PBE run on Cs2NaGaF6 (Fm-3m) (remark: doubtful: it includes the strain energy of another functional's geometry) finished: formation energy = -2.94 eV per atom